Calculated properties

Crystal	Symmetry	Case	Method	Remark	Result
NaAuGe	Imm2	neutral Au vacancy, 24-atom cell, from the pure elements	DFT (PBEsol)	-	E_form 1.36 eV
Mn2Fe3Ge3	R-3m	-	rVV10	doubtful	D(E) averaged from about 0.4 eV below to about 0.4 eV above EF 0.785 states/eV per atom; spin polarization P close to the Fermi level 30.04 %; VRH shear modulus G 101.1 GPa; Hill Young's modulus EH 257.6 GPa; highest zone-center phonon frequency of the computed cell 307.4 cm^-1; max. atomic spin moment ms 2.427 μB
GeAs2Te4	R-3m, no. 166	isolated sheet, number of layers: 2	rVV10	-	computed direct gap Eg,dir 0.513 eV
CoAsS(010) surface	Pmn21, no. 31	18.1 Å thick	mBEEF	-	D(E) averaged from about 0.2 eV below to about 0.2 eV above EF 0.123 states/eV per atom
TiCu2Ag6	Immm, no. 71	-	DFT (r2SCAN)	-	E_form 0.15 eV/atom
CaFePN	P4/nmm	(100) surface, 7.3 Å film	DFT (r2SCAN)	-	magnetization M 0.34 μB/atom
TiVW	P4/nmm, no. 129	-	PET-OMAD-S (machine-learned potential)	-	VRH shear modulus G 29.01 GPa; Hill Young's modulus EH 81.98 GPa; single-crystal elastic constant C11 231.4 GPa; single-crystal elastic constant C12 131.5 GPa; single-crystal elastic constant C13 121.8 GPa; single-crystal elastic constant C33 204.3 GPa
Ta2CN(11-20) surface	P-6m2, no. 187	8.9 Å thick	DFT (r2SCAN)	-	surface energy per unit area 2.87 J/m²
BaCa3Ge2(110) surface	Pmc21, no. 26	4.3 Å thick	SevenNet-l3i5 (machine-learned potential)	-	surface energy per unit area 0.42 J/m²
RuBi2O6	C2/m, no. 12	substitutional S impurity at the Bi site (8-fold site), 1 of 8 replaced	PBEsol+DMFT	-	maximum PM-phase persistent d-shell moment 0.446 μB; max. instantaneous d moment 1.717 μB
ZrSnSe4	-	substitutional Y impurity at the Zr site in a sheet, 1 of 4 replaced	DFT (r2SCAN)	-	electron work function 6.49 eV
Ga2BN2P(100) surface	Imm2, no. 44	8.0 Å thick	DFT (r2SCAN)	-	electron affinity χ 3.86 eV